DFT results

## wurtzite AlN [P63mc], Sc on Al's site next to interstitial N, charge 0, spin 1/2, about Cs symmetry, nucleus: Sc with 6 N at 2.03 to 2.78 Å, part of the defect, 2.08 Å from the atom with the most spin
PBEsol on HSE06 geometries results
remark: not checked against measurements; the sign means little, as η is near 1
quadrupole coupling eQVzz/h of ⁴⁵Sc: -24.9 MHz

## periclase (MgO), Sc$_{\mathrm{Mg}}$-Ga$_{\mathrm{Mg}}$, charge +1, spin 1/2, about C2v symmetry, nucleus: Sc with 6 O at 2.09 to 2.12 Å, part of the defect, 3.07 Å from the atom with the most spin
r²SCAN on HSE06 geometries results
remark: not checked against measurements; this charge is never the stable one
quadrupole coupling eQVzz/h of ⁴⁵Sc: -7.69 MHz

## HfZrO$_{4}$ [Pc, monoclinic], H$_{\mathrm{i}}$-Sc$_{\mathrm{Hf}}$, polar orthorhombic phase, Hf and Zr in alternate (001) planes, charge +1, spin 1/2, about C1 symmetry, nucleus: Sc with 7 O at 2.05 to 2.32 Å and 1 H at 2.28 Å, part of the defect, 2.15 Å from the atom with the most spin
DFT-HSE06 results
remark: not checked against measurements
quadrupole coupling eQVzz/h of ⁴⁵Sc: -16.0 MHz
field-gradient asymmetry η: 0.88

## monoclinic ZrO$_{2}$, Sc$_{\mathrm{Zr}}$-La$_{\mathrm{Zr}}$, charge -1, spin 1/2, about C1 symmetry, nucleus: Sc with 7 O at 2.03 to 2.66 Å, part of the defect, 2.04 Å from the atom with the most spin
PBEsol on HSE06 geometries results
remark: not checked against measurements; this charge is never the stable one
quadrupole coupling eQVzz/h of ⁴⁵Sc: 12.6 MHz